- tetragonal actinium oxybromide (No. 129): rev-vdW-DF2 net spin moment 0.00 μB per atom